First-principles data

| Formula | Case | Theory | Remark | Result |
|---|---|---|---|---|
| bare Ru(0001) | reaction [I]* + Hf(NMe2)4 → NMe2* + [I]Hf(NMe2)3 (Hf(NMe2)4 = tetrakis(dimethylamido)hafnium) at a full inhibitor layer of iodoethane (bound by EtI → C2H4* + I* + ½ H2; 2.5 per nm²), 1.57 nm² cell, gas at 10 Pa | transition-state theory on r²SCAN+rVV10 | not checked against measurements; from a constrained structure, not a true saddle; the products lie above the transition state; with estimated vibrations | log₁₀ of the Arrhenius prefactor for the surface reaction starting from the adsorbed state, in s⁻¹, at 250 °C 8.6; common logarithm of the forward reaction rate coefficient (per second, from the adsorbed state) at 250 °C -7.4 |
| AlN (aluminum nitride) | C-vacancy pair (C_N–V_N), charge 0, atom: Al with 1 C at 1.86 Å and 2 N at 1.87 Å, 1.9 Å from the defect | HSE06 ΔSCF on r²SCAN geometries | such values missed their lab check, which had only other elements | Al 2p core-electron binding energy shift (ΔCEBE) relative to the pristine lattice -0.41 eV |
| InP (F-43m) with Si replacing 3.12% of the In atoms (6.1×10²⁰ cm⁻³) | periodic array of neutral dopants, at the undoped r2SCAN+rVV10 lattice, no spin-orbit coupling | TASK on r²SCAN geometries | not checked against measurements | E_F − E_C (rigid-band approximation, undoped host at the same electron concentration) 0.734 eV; Fermi-level density of states N(E_F) for the same number of electrons in rigid host bands 4e+21 per eV per cm³ |
| a-SiO₂ with a surface OH coverage of 4.1 per nm² | reaction [C2H3O2]* + Ru(tmm)(CO)3 → [C2H3O2]Ru(tmm)(CO)2* + CO (Ru(tmm)(CO)3 = tricarbonyl(trimethylenemethane)ruthenium) at a full inhibitor layer of acetic acid (bound by AcOH + OH* → C2H3O2* + H2O; 3.4 per nm²), less one molecule per cell,, 1.45 nm² cell, gas at 10 Pa | transition-state theory on HSE06-D3(BJ)//r²SCAN+rVV10 | not checked against measurements; an unconfirmed saddle; one patch of a glass that a learned potential made; the slab has a lower form; with estimated vibrations | log10(r_net / s⁻¹) per site at 150 °C, competing reactions neglected -17.5; log10(r_net / s⁻¹) per site at 250 °C, competing reactions neglected -14.4; log10(r_net / s⁻¹) per site at 350 °C, competing reactions neglected -12.2 |